First-principles data

Task: estimate the r2SCAN + one-dimensional multiphonon theory with HSE06 coupling result for a nearest-neighbor N_i–Ge_Si pair in c-Si (total magnetic moment 1 μB for q = 0 and 0 μB for q = -1, metastable configuration at q = -1) (remark: one charge would lose its carrier to a band; such values missed their lab check badly, and real capture can be far faster).
Answer: direct non-radiative multiphonon capture cross-section for electrons at 300 K, defect initially in charge state 0 2.9e-15 cm²

Task: estimate the r2SCAN + one-dimensional multiphonon theory with HSE06 coupling result for a nearest-neighbor Sc_Ga–Li_Ga pair in wurtzite GaN (total magnetic moment 2 μB for q = 0 and 1 μB for q = -1) (remark: the spin is unsure; from an extrapolated curve; near or past the s-wave limit, so it only shows fast capture; such values missed their lab check badly, and real capture can be far faster).
Answer: direct MPE hole capture cross section at 300 K (initial charge -1) 1.8e-13 cm²

Task: estimate the DD-r2SCAN + one-dimensional multiphonon theory with HSE06 coupling result for N on O's site next to a vacancy of O in monoclinic HfO2 (P21/c) (on the O site with 4 Hf neighbours at a mean 2.20 Å and the O site with 4 Hf neighbours at a mean 2.20 Å, net spin 0 μB at charge -1 and 1 μB at charge -2, in a metastable form at charge -2) (remark: the pair isn't bound at some charges; from an extrapolated curve; such values missed their lab check badly, and real capture can be far faster).
Answer: direct non-radiative multiphonon capture cross-section for electrons at 300 K, defect initially in charge state -1 1.2e-16 cm²

Q: What does HISS + one-dimensional multiphonon theory with HSE06 coupling give for a Zn_Ti center in anatase TiO2 (total magnetic moment 2 μB for q = +2 and 1 μB for q = +1) (remark: the same atoms are lower as another defect; the host also self-traps holes; from an extrapolated curve; such values missed their lab check badly, and real capture can be far faster)?
A: The direct MPE hole capture cross section at 300 K (initial charge +1) is 1.3e-15 cm².

Task: estimate the HSE06 + one-dimensional multiphonon theory result for a nearest-neighbor V_Si–S_C pair in 4H-SiC (P63mc, No. 186) (C_h–Si_k site pair, total magnetization 2 μ_B (q = 0) and 1 μ_B (q = -1)) (remark: the spin is unsure; the carrier moves to other atoms on the way, and a lower barrier may exist; from an extrapolated curve; other routes probably dominate; such values missed their lab check badly, and real capture can be far faster).
Answer: direct MPE hole capture cross section at 300 K (initial charge -1) 1.4e-23 cm², direct MPE hole capture cross section at 150 K (initial charge -1) 2e-23 cm², direct MPE hole capture cross section at 450 K (initial charge -1) 1.8e-23 cm², nonradiative hole capture coefficient at 300 K, direct multiphonon emission, for a centre initially in charge state -1 1.2e-16 cm³/s and Ea of the hole-capture cross-section σp(T) around 300 K (initial charge state q = -1) 0.00 eV

Q: What does r2SCAN + one-dimensional multiphonon theory with HSE06 coupling give for a nearest-neighbor V_O–Ga_Al pair in α-Al2O3 (total magnetic moment 1 μB for q = -1 and 0 μB for q = -2) (remark: a lower electronic state was found; depends on where the coupling is taken; such values missed their lab check badly, and real capture can be far faster)?
A: The direct non-radiative multiphonon capture cross-section for electrons at 300 K, defect initially in charge state -1 is 8.3e-19 cm².

Task: estimate the r2SCAN + one-dimensional multiphonon theory with HSE06 coupling result for a Na_Ga center in zinc blende GaAs (F-43m, No. 216) (total magnetic moment 1 μB for q = -1 and 0 μB for q = -2) (remark: from an extrapolated curve; such values missed their lab check badly, and real capture can be far faster).
Answer: direct MPE hole capture cross section at 300 K (initial charge -2) 1.1e-14 cm²

Q: What does HISS + one-dimensional multiphonon theory with HSE06 coupling give for a V_O center in rutile SnO2 (total magnetic moment 1 μB for q = +1 and 0 μB for q = 0) (remark: near or past the s-wave limit, so it only shows fast capture; such values missed their lab check badly, and real capture can be far faster)?
A: The direct non-radiative multiphonon capture cross-section for electrons at 300 K, defect initially in charge state +1 is 3.3e-12 cm².